DFT results

At the DFT-r2SCAN level, Ti$_{6}$Al$_{2}$PN [C2/m] shows an atomic volume of 15.3 Å^3/atom.